Hf3TiBi2P2 [P3m1] by hybrid DFT (HSE06) -> average DOS within approximately ±0.4 eV of the Fermi level 0.255 states/eV per atom
Ag3SeF2(010) [Immm], 10.3 Å film by DFT (PBEsol) -> surface energy γ 0.31 J m-2
Sc3CoIn2 [P4/mmm] by DFT (r2SCAN) -> average DOS within approximately ±0.4 eV of the Fermi level 0.402 states/eV per atom, spin polarisation of the electronic states near the Fermi level 3.91 %, largest on-site spin moment 1.584 μ_B
TaMoRh8 [Cmmm] by vdW-DF-cx -> formation energy from the elements -0.15 eV per atom
Ag2CuAl [P4mm], substitutional zinc impurity at the aluminum site (Zn_Al), 1 in 8 by DFT (r2SCAN) -> unit-cell parameter a 2.968 Å, lattice constant c 6.857 Å, average bond length at the dopant site (13 nearest neighbors) 2.764 Å, volume change per atom -0.119 %
ScHf2Si2(100) [P4/mbm], 10.5 Å film by HSE03+SOC -> average DOS within approximately ±0.2 eV of the Fermi level 0.737 states/eV per atom
FeCo2Ni2(11-20) [R3m], 7.4 Å film by MEAM (force field) -> surface energy γ 2.09 J m-2
RaGa2Br6 [R3], sheet, 2 layers by HSE06+D3(BJ) -> computed energy band gap 4.33 eV
Ga3NAsSb [Cm], neutral vacancy on the gallium sublattice (V_Ga) (site 1 of 3), 36-atom cell by HISS -> average DOS within approximately ±0.4 eV of the Fermi level 0.122 states/eV per atom
SrLa4Pt4, (100) film, about 10 Å thick (on the ordered crystal's own axes) by DFT (PBEsol) -> unit-cell parameter a 5.855 Å, lattice parameter b 9.526 Å, average nearest-neighbour interatomic distance 2.845 Å, out-of-plane distance between the outermost atoms 8.179 Å
BaRh4Si4 [I4/m] by DFT (PBEsol) -> average DOS within approximately ±0.4 eV of the Fermi level 0.353 states/eV per atom
ZnPb3Se4 [Pm-3m] by hybrid DFT (HSE06) -> average volume per atom 27.2 Å3/atom
Ti5NbRu6 [Immm] by DFT (PBEsol) -> elastic-constant Debye temperature TD 483.8 K
ScZr4In5 [P4/mmm], (101) surface, 9.3 Å film by hybrid DFT (HSE06) (remark: doubtful: it includes the strain energy of another functional's geometry) -> surface energy γ 1.56 J m-2
CoV(10-10) [P63/mmc], 12.2 Å film by DFT (r2SCAN) (remark: doubtful) -> average DOS within approximately ±0.2 eV of the Fermi level 0.919 states/eV per atom, spin polarisation of the electronic states near the Fermi level -14.37 %, largest on-site spin moment 1.857 μ_B
RuCo2Al(110) [Fm-3m], 6.1 Å film by hybrid DFT (HSE06) -> computed energy band gap 0.00 eV